Computed values

formula  space group  system  functional  result
WO₃ (tungsten trioxide)  Pbcm, orthorhombic  (010)-oriented surface, outermost layer half a plane of O, subsurface half a plane of O and W  DFT (r2SCAN)  occupied surface-state level above the bulk VBM 0.17 eV; isotropic part of the surface stress tensor (positive for tension) 1.3 N/m
L21 Ni₂TiGa(100)  -  outermost layer TiGa, subsurface 2 Ni  DFT (r2SCAN)  E_vac − EF 4.01 eV
Bi4(P2Se6)3  P-1  (001) surface, ending in Se over Se and 3 Se, from the bulk band edges  r2SCAN+rVV10  conduction band minimum below the vacuum level 4.21 eV
Ba3Ge2N2  P21/m  (001) surface, ending in BaGe over N  r2SCAN+rVV10  surface relaxation Δz of the outer Ba atoms (relative to the slab center, outward positive) -0.02 Å
Ti₃AuAl₂(001)  Cmmm, orthorhombic  outermost layer 3 Ti, subsurface AuAl₂  DFT (r2SCAN)  E_vac − EF 4.13 eV
CaVₓSn₁₋ₓO₃ (x = 0.375)  Pnma, orthorhombic  disordered solid solution  hybrid DFT (HSE06)  calculated bandgap energy 2.56 eV
Ba₂ZnMoO₆  Fm-3m, cubic  missing molybdenum atom (v_{Mo})  hybrid DFT (HSE06)  (3+/4+) charge transition level above the VBM 0.60 eV; (3+/4+) charge transition level below the CBM 3.02 eV; (6-/2-) charge transition level above the VBM 2.40 eV; (6-/2-) charge transition level below the CBM 1.22 eV
Ca₆HfO₈  Fm-3m, cubic  niobium on the hafnium site (Nb_{Hf})  hybrid DFT (HSE06)  (0/1+) charge transition level above the VBM 4.31 eV; (0/1+) charge transition level below the CBM 1.54 eV; (1-/0) charge transition level above the VBM 5.04 eV; (1-/0) charge transition level below the CBM 0.80 eV; (2-/1-) charge transition level above the VBM 5.58 eV; (2-/1-) charge transition level below the CBM 0.27 eV